{"compound": "InGaZnO4 in a low-density amorphous state at 5.53 g/cm³", "system": "O atom (bonded to 2 In and 1 Ga; 3.21 Å from the defect) at an O vacancy (charge 0; the missing O was bonded to 3 In and 1 Ga; nearest metals In at 1.7 Å, Ga at 1.8 Å, In at 2.4 Å, In at 2.6 Å and Zn at 3.3 Å)", "method": "LAK on r2SCAN geometries", "remark": "such values missed their lab check; a learned potential made the glass; the sign means little, as η is near 1", "¹⁷O quadrupole coupling constant (C_Q) [MHz]": -3.80}